Crystal	Symmetry	Method	Remark	Result	measured
Sr2HoRuO6	#14	DFT (PBE)	4f moments left out	net magnetic moment μ 0.00 μB per atom	-
manganese titanate-I	-	DFT (PBE)	-	density 4.59 g/cm³; energy above the lowest-energy combination of other phases -6 meV per atom; cohesive energy per atom 6.11 eV per atom	density = 4.54 g/cm³ (pyrophanite, specific gravity of mineral)
BaCrCl4	I4/mcm	r²SCAN+rVV10	-	density 3.28 g/cm³; energy above the lowest-energy combination of other phases 41 meV per atom; cohesive energy per atom 4.07 eV per atom	-
Ba2ZrB4O10	C2	r2SCAN meta-GGA	-	net magnetic moment μ 0.00 μB per atom	-
Sr3Fe2O5	#71	r²SCAN+rVV10	-	heat of formation -2.45 eV per atom	-
VFe2B2	#38	r2SCAN meta-GGA	the magnetic order is undecided	largest atomic magnetic moment 2.38 μB; magnetic polarization J 0.00 T; magnitude of the spin polarization at the Fermi level 0.0 %; magnetic energy difference ΔE = E_other − EFM (lowest-energy other order) -1 meV per magnetic atom	-
CoPtI4	P42/mcm	r²SCAN+U+rVV10	-	net magnetic moment μ 0.00 μB per atom	-
Lu2YZrN4	P4/mmm	r2SCAN meta-GGA	-	net magnetic moment μ 0.00 μB per atom	-
Cs2SbBrCl6	#225	r²SCAN+rVV10	-	average volume per atom 33.7 Å3/atom	-
indium monofluoride (InF)	#129	r2SCAN meta-GGA	-	net magnetic moment μ 0.00 μB per atom	-
K2Be2Ir2O9	#164	r2SCAN meta-GGA	-	heat of formation -1.47 eV per atom	-
lead iron tantalate (Pb2FeTaO6)	#160	r²SCAN+U	-	average volume per atom 12.9 Å3/atom	-
Mn5Co3N	#123	r2SCAN meta-GGA	-	average volume per atom 11.5 Å3/atom	-
ThMo6As2S6	R-3	r2SCAN meta-GGA	-	average volume per atom 18.8 Å3/atom	-
FeIr3	#139	r²SCAN with spin-orbit coupling in second variation	-	μ_orb of the most magnetic atom (r2SCAN) 0.090 μB	-
Lu4BiO4Br	#2	r2SCAN meta-GGA	-	net magnetic moment μ 0.00 μB per atom	-